NiRe2O8 (P-3m1) by vdW-DF2 -> hole mass (harmonic mean over directions) 3.374 m_e, largest spin moment on one atom 1.617 μB